{"compound": "B2 AuYb", "method": "r²SCAN", "average Bader charge of Yb [e]": 1.40, "average Bader charge of Au [e]": -1.40}
{"compound": "RbSrI2Cl", "space_group": "P4/mmm", "method": "r2SCAN shifted to the HSE06 gap + SOC", "direct absorption onset at α = 1 μm⁻¹ [eV]": 4.67, "calculated onset energy in excess of the band gap E_g [eV]": 0.25, "direct absorption onset at α = 10 μm⁻¹ [eV]": 5.36, "linear absorption coefficient (direct transitions, 589 nm) [per μm]": 0.00, "ideal PCE at 0.5 μm absorber thickness (direct transitions only) [%]": 0.0}
{"compound": "Nd2W3O12", "space_group": "C2/c", "method": "HSE06", "remark": "4f levels left out", "calculated minimum direct band gap [eV]": 5.36, "calculated SOC-corrected band gap [eV]": 5.23, "calculated minimum direct band gap with spin-orbit coupling [eV]": 5.31}
{"compound": "CrIr", "space_group": "Pmma", "method": "r²SCAN", "C44 [GPa]": 145, "C55 [GPa]": 94.9, "C66 [GPa]": 143}
{"compound": "InLa5Pt2", "space_group": "I4/mcm", "method": "r²SCAN", "electronic density of states at the Fermi level N(E_F) [per eV per atom]": 0.88}
{"compound": "TiTaSn", "space_group": "I4/mmm", "method": "r²SCAN", "ΔE_f [eV per atom]": -0.23}
{"compound": "C4H8ErNO8", "space_group": "P21", "method": "r2SCAN+rVV10", "m_e* [m0]": 5.70}
{"compound": "Ba4MgSn3O12", "space_group": "Im-3m", "method": "r²SCAN", "tin electric field gradient (EFG) asymmetry parameter": 0.00}